Simulation summary

At the PBEsol level, KRhTe2(11-20) (space group R3m, no. 160) (6.1 Å film) shows a CBM depth below vacuum of 3.26 eV. At the r2SCAN level, SrMgRh4 (space group F-43m, no. 216) shows an a-axis length of 7.485 Å. According to LDA (VWN), Hf2Si (space group I4/mcm) has a N(E) within ~0.4 eV of E_F of 0.480 states/eV per atom. According to HSE06, MoRh5Ga4(110) (space group P4/mmm, no. 123) (8.1 Å film) (remark: doubtful: it includes the strain energy of another functional's geometry) has a surface energy of 1.73 J/m². According to optB88-vdW, a Sb dopant on a Sn site (site 1 of 2) in CsRbMgSn (space group Amm2, no. 38) (1 in 8) (remark: doubtful) has a total spin moment m_s of the cell of 0.261 μ_B and a largest local spin magnetic moment μ_spin of 0.050 μ_B. At the HSE06 level, a neutral Se antisite on the Hg site (site 2 of 2) in Hg2Zn3Se5 (space group Cm, no. 8) (30-atom cell, from the pure elements) shows a defect formation enthalpy ΔH_f of 1.88 eV. According to PBEsol, a two-dimensional (2D) nanosheet of Pd2GeO6 (space group C2/m, no. 12) (3 layers) has an E_vac − E_VBM of 7.82 eV. According to r2SCAN+D3(BJ), Ta2MoS5Se (space group Cm, no. 8) has an incompressibility of 55 GPa. At the r2SCAN level, ScHfTi2Sb2 (space group I4mm, no. 107) shows an average volume per atom of 20.5 Å³/atom. At the PBEsol level, the (110) surface of Mg3ScNi4 (space group P4/mmm) (4.4 Å film) shows a surface energy of 1.27 J/m². At the BEEF-vdW level, a neutral Cd-site vacancy (site 3 of 3) in Cd3B2O6 (space group P-1, no. 2) (44-atom cell) (remark: doubtful: the moment doesn't fit the electron count, so bands are partly filled on this k-mesh) shows a computed max. energy gap near E_F of 2.147 eV and a computed ε(lowest unoccupied) − ε(highest occupied) of 0.000 eV. At the r2SCAN+rVV10 level, CaTlSCl (space group R3m, no. 160) shows an average volume per atom of 27.5 Å³/atom.